Computed values

Q: What does r²SCAN give for Gd3WO6Cl3 (P63/m, no. 176) (300 K)?
A: The lattice thermal conductivity along the a axis is 1.5 W/m·K, the κL,b is 1.5 W/m·K and the κph ∥ c is 3.4 W/m·K.

Task: estimate the r²SCAN result for MgZn4Se5 (P3m1, no. 156) (300 K).
Answer: lattice thermal conductivity κL 12 W/m·K, κ_lat without phonon-isotope scattering 13 W/m·K, lattice thermal conductivity of a polycrystal with 100 nm grains 6.1 W/m·K, lattice thermal diffusivity αL 7.2 mm²/s, constant-volume heat capacity 1.67 MJ/(m³ K) and Cv-weighted anharmonic phonon linewidth as % of frequency 0.86

Task: estimate the r²SCAN result for T2-MgAl2C2 (P-3m1, no. 164) (600 K).
Answer: lattice thermal conductivity along the a axis 10 W/m·K, κL,b 10 W/m·K and κph ∥ c 7.0 W/m·K

Q: What does r²SCAN give for Ca4PtO6 (R-3c, no. 167) (300 K)?
A: The lattice thermal conductivity κL is 3.9 W/m·K, the κ_lat without phonon-isotope scattering is 3.9 W/m·K, the lattice thermal conductivity of a polycrystal with 100 nm grains is 3.2 W/m·K, the lattice thermal diffusivity αL is 1.5 mm²/s, the constant-volume heat capacity is 2.63 MJ/(m³ K) and the Cv-weighted anharmonic phonon linewidth as % of frequency is 2.3.

Q: What does r²SCAN give for X2-Sc2SiO5 (C2/c, no. 15) (300 K)?
A: The lattice thermal conductivity along the a axis is 4.1 W/m·K, the κL,b is 3.4 W/m·K and the κph ∥ c is 3.4 W/m·K.
Measurements on Sc2SiO5 (C2/c) find a thermal conductivity of 7.5 W/(m K) (monoclinic C2/c, single crystal, 303 K, undoped).

Task: estimate the r²SCAN result for SrCuSbOSe2 (P21/m, no. 11) (300 K).
Answer: lattice thermal conductivity κL 1.0 W/m·K, κ_lat without phonon-isotope scattering 1.0 W/m·K, lattice thermal conductivity of a polycrystal with 100 nm grains 0.85 W/m·K, lattice thermal diffusivity αL 0.56 mm²/s, constant-volume heat capacity 1.82 MJ/(m³ K) and Cv-weighted anharmonic phonon linewidth as % of frequency 7.1

Q: What does r2SCAN+U give for ZnCoPdO4 (Imma, no. 74) (300 K)?
A: The lattice thermal conductivity κL is 21 W/m·K, the κ_lat without phonon-isotope scattering is 22 W/m·K, the lattice thermal conductivity of a polycrystal with 100 nm grains is 9.9 W/m·K, the lattice thermal diffusivity αL is 7.3 mm²/s, the constant-volume heat capacity is 2.91 MJ/(m³ K) and the Cv-weighted anharmonic phonon linewidth as % of frequency is 1.1.

Q: What does r2SCAN+rVV10 give for MgGa2Te2Se2 (P1, no. 1) (600 K)?
A: The lattice thermal conductivity κL is 2.5 W/m·K, the κ_lat without phonon-isotope scattering is 2.5 W/m·K, the lattice thermal conductivity of a polycrystal with 100 nm grains is 1.6 W/m·K, the lattice thermal diffusivity αL is 1.7 mm²/s, the constant-volume heat capacity is 1.43 MJ/(m³ K) and the Cv-weighted anharmonic phonon linewidth as % of frequency is 2.2.

Task: estimate the r2SCAN+U result for BaMn2O4 (P21/m) (at 300 K).
Answer: lattice thermal conductivity along the a axis 10 W/m·K, κL,b 3.7 W/m·K and κph ∥ c 3.5 W/m·K

Task: estimate the r2SCAN+U result for CrMoF6 (R-3, no. 148) (300 K).
Answer: lattice thermal conductivity along the a axis 9.7 W/m·K, κL,b 9.7 W/m·K and κph ∥ c 14 W/m·K

Task: estimate the r²SCAN result for ZnP (P-1, no. 2) (300 K).
Answer: lattice thermal conductivity κL 6.8 W/m·K, κ_lat without phonon-isotope scattering 7.0 W/m·K, lattice thermal conductivity of a polycrystal with 100 nm grains 4.0 W/m·K, lattice thermal diffusivity αL 3.4 mm²/s, constant-volume heat capacity 2.04 MJ/(m³ K) and Cv-weighted anharmonic phonon linewidth as % of frequency 2.4

Q: What does r²SCAN give for Ba3(BO3)P (P63/mmc, no. 194) (300 K)?
A: The lattice thermal conductivity κL is 1.7 W/m·K, the κ_lat without phonon-isotope scattering is 1.8 W/m·K, the lattice thermal conductivity of a polycrystal with 100 nm grains is 1.2 W/m·K, the lattice thermal diffusivity αL is 1.2 mm²/s, the constant-volume heat capacity is 1.47 MJ/(m³ K) and the Cv-weighted anharmonic phonon linewidth as % of frequency is 4.1.

Task: estimate the r2SCAN+rVV10 result for AlPSe4 (I222, no. 23) (600 K).
Answer: lattice thermal conductivity κL 1.5 W/m·K, κ_lat without phonon-isotope scattering 1.5 W/m·K, lattice thermal conductivity of a polycrystal with 100 nm grains 1.3 W/m·K, lattice thermal diffusivity αL 1.0 mm²/s, constant-volume heat capacity 1.44 MJ/(m³ K) and Cv-weighted anharmonic phonon linewidth as % of frequency 5.6

Task: estimate the r2SCAN+rVV10 result for Bi6WO12 (R-3, no. 148) (300 K).
Answer: lattice thermal conductivity along the a axis 1.8 W/m·K, κL,b 1.8 W/m·K and κph ∥ c 2.6 W/m·K

Task: estimate the r2SCAN+rVV10 result for Cs2PdCl4 (P4/mmm, no. 123) (300 K).
Answer: lattice thermal conductivity along the a axis 0.69 W/m·K, κL,b 0.69 W/m·K and κph ∥ c 0.92 W/m·K

Q: What does r2SCAN+U give for ErCrTeO6 (P-31c, no. 163) (600 K)?
A: The lattice thermal conductivity along the a axis is 6.3 W/m·K, the κL,b is 6.3 W/m·K and the κph ∥ c is 5.3 W/m·K.